First-principles data

With r2SCAN+rVV10, we obtain for germanium monosulfide [R3̄m] a lowest q = 0 optical phonon frequency ν_opt (minus sign if imaginary) of 86.74 cm-1. Calculations on NbWGe₂Si₂ [C2/m] with HSE06 yield a formation enthalpy of -0.26 eV atom⁻¹. With SOGGA, we obtain for NbAg₂Cu [P4/mmm] (remark: doubtful) a V/N of 15.8 A^3/atom. Calculations on HfAg₅ [P4/mmm] ((001) in-plane biaxial strain of +2%) with optB88-vdW yield a mean density of states in a window of roughly ±0.2 eV centred on EF of 0.598 states/eV per atom and a mean biaxial stress (tension positive) of 1.255 GPa. Calculations on ScHf₂N [Cmmm] with SOGGA11 yield a formation enthalpy of -0.93 eV atom⁻¹. Calculations on CrFePd8Au2 [Fmmm] with HSE06 (remark: not the ground state) yield a mean density of states in a window of roughly ±0.4 eV centred on EF of 0.485 states/eV per atom, a spin polarization around the Fermi energy of -10.12 %, a highest spin magnetic moment among all atomic sites of 3.725 Bohr magnetons and an enthalpy of mixing ΔH_mix from the Pmmm end members FePd₄Au and CrPd₄Au of 0.037 meV atom⁻¹. With PBEsol, we obtain for Nb₄C₃N [P4/mmm] a formation enthalpy of -0.77 eV atom⁻¹. Calculations on TiMoCu [P4/nmm] ((100) in-plane biaxial strain of +0.75%) with LDA yield a mean density of states in a window of roughly ±0.2 eV centred on EF of 0.546 states/eV per atom.